DFT results

formula & space group & system & theory & remark & result \\
\hline
Cs$_2$CdGeS$_3$O & P1, triclinic & - & MACE-MPA-0 (machine-learned potential) & - & bulk elastic modulus 24 GPa \\
YRuRhSn & F$\bar{4}$3m, cubic & - & HSE06 & - & density of states within about 0.2 eV of the Fermi energy 0.084 states/eV per atom \\
NiCu$_2$Sn$_4$ (0001) & R$\bar{3}$m, rhombohedral & film thickness 8.8 Å & r2SCAN & - & density of states within about 0.2 eV of the Fermi energy 0.626 states/eV per atom \\
CaY$_2$O$_2$ (100) & I4/mmm, tetragonal & film thickness 7.8 Å & r2SCAN+D3(BJ) & doubtful & density of states within about 0.2 eV of the Fermi energy 0.627 states/eV per atom \\
NbSnPtS$_6$ & P3m1, trigonal & neutral native Sn interstitial, 36-atom cell, μ$_i$ = μ$_i$(pure element) & r2SCAN+rVV10 & - & formation energy 0.6 eV \\
TeS & C2, monoclinic & - & rVV10 & doubtful: it relaxed to a cell whose proportions differ from the given one's by over 8% & ΔH$_f$ 0.0 eV/atom \\
HfNiP (010) & Pnma, orthorhombic & film thickness 3.7 Å & r2SCAN & - & density of states within about 0.2 eV of the Fermi energy 0.676 states/eV per atom \\
LiBaInCl6 & P312 & neutral H interstitial, 27-atom cell & DD-PBE0 & - & computed max. energy gap near E$_F$ 3.304 eV; computed occupied-unoccupied gap 2.623 eV; total spin moment per cell 1 μ_B; largest local spin magnetic moment μ$_{spin}$ 0.372 μ_B \\
CdC$_2$O$_4$ & P2$_1$/c, monoclinic & - & HSE06 & - & computed max. energy gap near E$_F$ 5.235 eV; computed occupied-unoccupied gap 5.235 eV \\
TaW$_5$Mo$_6$ & Immm, orthorhombic & - & PBEsol & - & Debye temperature (elastic) 405.9 K \\
Ni$_7$Al & I4/mmm, tetragonal & - & PBEsol & without LO-TO splitting & maximum zone-center phonon frequency (no LO-TO splitting) 344 cm^-1 \\
V6Ge2P & P31m & neutral V-on-Ge antisite, 27-atom cell & OFR2 & - & density of states within about 0.4 eV of the Fermi energy 0.767 states/eV per atom \\
YCuMnTe3 & Cmcm & Ga substituting for Mn, 1 in 6 & PBEsol+DMFT & - & largest persistent d-electron local moment in the paramagnet 4.192 μ_B; highest instantaneous on-site magnetic moment of the d electrons 4.253 μ_B \\
Ag3Sn & P63/mmc & - & HSE06 & - & density of states within about 0.4 eV of the Fermi energy 0.226 states/eV per atom \\
BaN3Br & P21/m & - & MACE-MPA-0 (machine-learned potential) & - & ΔH$_f$ -0.9 eV/atom \\
Ti3InS6 & P-3m1 & neutral S interstitial, 30-atom cell & rVV10 & doubtful: the cells may differ in a second way, such as a distortion that only some of them made, so their differences needn't come from the stated change & density of states within about 0.4 eV of the Fermi energy 0.406 states/eV per atom \\